Calculations on the reaction CH3CH* + O* → CH3C* + OH* on Mo(110) with rev-vdW-DF2 yield a length of the breaking C-H bond in the transition state of 1.54 Å, a H-O bond length in the transition state (forming bond) of 1.22 Å, a magnitude of the TS imaginary frequency with the slab atoms held fixed of 1413 cm^-1, a Q_ads^TS (Bader, net) of -1.63 e and a ZPE difference between transition state and initial state of -0.11 eV.
With rev-vdW-DF2, we obtain for the dissociation of adsorbed CCHCH2CH(O)CHC into adsorbed CCHCH(O)CH2CC and H on W(110) a length of the breaking C-H bond in the transition state of 1.53 Å, a magnitude of the TS imaginary frequency with the slab atoms held fixed of 1004 cm^-1, a Q_ads^TS (Bader, net) of -2.79 e and a ZPE difference between transition state and initial state of -0.14 eV.
With rev-vdW-DF2, we obtain for the reaction Rh(acac)(CO)2* + O* → Rh(CH3C(O)CHC(CH2)O)(CO)2* + OH* on Rh(211) (acac: acetylacetonate) a length of the breaking C-H bond in the transition state of 1.50 Å, a H-O bond length in the transition state (forming bond) of 1.16 Å, a magnitude of the TS imaginary frequency with the slab atoms held fixed of 971 cm^-1, a Q_ads^TS (Bader, net) of -1.43 e and a ZPE difference between transition state and initial state of -0.16 eV.
Calculations on the elementary step *EtCp + *O → *cyclo[C(CHCH3)CHCHCHCH] + *OH over Ni(111) with rev-vdW-DF2 (remark: the barrier may be too low, as DFT didn't follow the whole path) yield a length of the breaking C-H bond in the transition state of 1.44 Å, a H-O bond length in the transition state (forming bond) of 1.14 Å, a magnitude of the TS imaginary frequency with the slab atoms held fixed of 938 cm^-1, a Q_ads^TS (Bader, net) of -0.95 e and a ZPE difference between transition state and initial state of -0.17 eV.
With rev-vdW-DF2, we obtain for CH3N(CH2)CH3(a) → CH3N(CH2)CH2(a) + H(a) on IrAl(110)-Al/Ir a length of the breaking C-H bond in the transition state of 1.43 Å, a magnitude of the TS imaginary frequency with the slab atoms held fixed of 795 cm^-1, a Q_ads^TS (Bader, net) of -0.41 e and a ZPE difference between transition state and initial state of -0.14 eV.
With rev-vdW-DF2, we obtain for CH2CC* → CHCC* + H* on C49 TiSi2(021) (Si-terminated, a < c < b setting) a length of the breaking C-H bond in the transition state of 1.59 Å, a magnitude of the TS imaginary frequency with the slab atoms held fixed of 1052 cm^-1, a Q_ads^TS (Bader, net) of -2.08 e and a ZPE difference between transition state and initial state of -0.17 eV.
With rev-vdW-DF2, we obtain for CH3CH(a) → CH3C(a) + H(a) on CoSi2(110)-Co/Si (remark: a much lower path may exist) a length of the breaking C-H bond in the transition state of 1.63 Å, a magnitude of the TS imaginary frequency with the slab atoms held fixed of 604 cm^-1, a Q_ads^TS (Bader, net) of -1.26 e and a ZPE difference between transition state and initial state of -0.15 eV.
Calculations on the surface reaction CH3C(C)C(CH2)CH3* + O* ⟶ CH3C(C)C(CH)CH3* + OH* on the Ru(0001) slab with rev-vdW-DF2 yield a length of the breaking C-H bond in the transition state of 1.49 Å, a H-O bond length in the transition state (forming bond) of 1.33 Å, a magnitude of the TS imaginary frequency with the slab atoms held fixed of 1557 cm^-1, a Q_ads^TS (Bader, net) of -1.41 e and a ZPE difference between transition state and initial state of -0.16 eV.
Calculations on the reaction cyclo[CH2CH2CH2CH2CHCH]* → cyclo[CH2CH2CH2CHCHCH]* + H* on Al-terminated RuAl(100) with rev-vdW-DF2 yield a length of the breaking C-H bond in the transition state of 1.72 Å, a magnitude of the TS imaginary frequency with the slab atoms held fixed of 622 cm^-1, a Q_ads^TS (Bader, net) of -1.54 e and a ZPE difference between transition state and initial state of -0.14 eV.
With rev-vdW-DF2, we obtain for the dissociation of adsorbed CH2CH into adsorbed CH2C and H on Ir(211) a length of the breaking C-H bond in the transition state of 1.36 Å, a magnitude of the TS imaginary frequency with the slab atoms held fixed of 451 cm^-1, a Q_ads^TS (Bader, net) of -0.28 e and a ZPE difference between transition state and initial state of -0.13 eV.
With rev-vdW-DF2, we obtain for the reaction CH3CH2CH* → CH3CH2C* + H* on Pt(111) (remark: the saddle has no imaginary mode on a rigid slab; the saddle is mainly another motion than the bond's breaking) a length of the breaking C-H bond in the transition state of 1.19 Å, a Q_ads^TS (Bader, net) of -0.01 e and a ZPE difference between transition state and initial state of -0.05 eV.
Calculations on the reaction CH* → C* + H* on Al-terminated Al3Ta(110) with rev-vdW-DF2 yield a length of the breaking C-H bond in the transition state of 1.86 Å, a magnitude of the TS imaginary frequency with the slab atoms held fixed of 842 cm^-1, a Q_ads^TS (Bader, net) of -2.44 e and a ZPE difference between transition state and initial state of -0.16 eV.
With rev-vdW-DF2, we obtain for C2H5* dissociation to C2H4* + H* over the hexagonal MoSi2(10-11) surface with Si termination (remark: the surface itself rearranges) a length of the breaking C-H bond in the transition state of 1.71 Å, a magnitude of the TS imaginary frequency with the slab atoms held fixed of 845 cm^-1, a Q_ads^TS (Bader, net) of -1.01 e and a ZPE difference between transition state and initial state of -0.17 eV.
With rev-vdW-DF2, we obtain for the reaction CH2CHCH2(a) → CH2CCH2(a) + H(a) on IrSi(011), Si termination, b < a < c axis convention a length of the breaking C-H bond in the transition state of 1.66 Å, a magnitude of the TS imaginary frequency with the slab atoms held fixed of 1088 cm^-1, a Q_ads^TS (Bader, net) of -0.93 e and a ZPE difference between transition state and initial state of -0.18 eV.
With rev-vdW-DF2, we obtain for the reaction Ni(iPr-amd)2* → Ni(CH3CH(CH3)NC(CH3)NC(CH3)CH3)(iPr-amd)* + H* on Al/Ni-terminated NiAl(110) precovered with 12.2 Al per nm² (1.64 nm² cell, iPr-amd: N,N'-diisopropylacetamidinate) (remark: the surface itself rearranges) a length of the breaking C-H bond in the transition state of 1.59 Å, a magnitude of the TS imaginary frequency with the slab atoms held fixed of 300 cm^-1 and a Q_ads^TS (Bader, net) of -2.39 e.
Calculations on the reaction CH3CH2CHC* → CH3CHCHC* + H* on Si-terminated TiSi(210) (axes b < c < a) with rev-vdW-DF2 yield a length of the breaking C-H bond in the transition state of 1.62 Å, a magnitude of the TS imaginary frequency with the slab atoms held fixed of 650 cm^-1, a Q_ads^TS (Bader, net) of -1.68 e and a ZPE difference between transition state and initial state of -0.13 eV.